DFT results

Q: What does r²SCAN+rVV10 give for the reaction C2H4(g) → C2H4* (addition to dangling bonds; one C atom bonds to each site) at two top atoms that face each other across a trough (bare Ge and bare Ge) on H-terminated Si(110) except at the reaction site (1.25 nm² surface cell) (remark: this method missed its lab check on barriers)?
A: The activation barrier relative to the adsorbed state is 0.18 eV, the TS energy vs. separated reactants is -0.25 eV, the reverse activation energy is 1.99 eV and the energetic span δE, max(E_j − E_i) with state j after state i is 0.18 eV.

Task: estimate the HSE06-D3(BJ)//r²SCAN+rVV10 result for the reaction O-Ni(C5H5)* + H2S → O-Ni(SH)* + CpH (co-reactant's ligand exchange; following O-H* + NiCp2 → O-Ni(C5H5)* + CpH; the grafted Ni is bonded to one O of the surface) on α-cristobalite SiO2(101) with 4.9 single silanols per nm² (1.63 nm² cell) (remark: r2SCAN+rVV10 missed its lab check on barriers; a spin crossing wasn't calculated; its electronic state is in doubt).
Answer: activation barrier relative to the adsorbed state 1.38 eV

Task: estimate the r²SCAN+rVV10 result for the etch step (*Si)2(*SiF)SiF + F(g) → (*Si)(*SiF)SiF2 + *Si• (F• breaking the Si-Si back bond) on Si(100)-(2×1), with one F on each dimer atom (1.18 nm² cell) (remark: this method missed its lab check on barriers; no saddle was found; semilocal DFT tends to lower or remove radicals' barriers; the path was followed in a higher electronic state).
Answer: activation energy from the initial state 0.00 eV

Task: estimate the HSE06-D3(BJ)//r²SCAN+rVV10 result for the etch step (*Ge)2(*GeH)Ge(NH2) + HF(g) → (*Ge)2GeF(NH2) + *GeH2 (HF breaking the Ge-Ge dimer bond) on Ge(100)-(2×1), with one H on each dimer atom (1.28 nm² cell) (remark: r2SCAN+rVV10 missed its lab check on barriers; a higher saddle may lie on the way).
Answer: activation barrier relative to the adsorbed reactants 1.61 eV, E_TS (relative to separated reactants) 0.90 eV and reverse activation energy 1.37 eV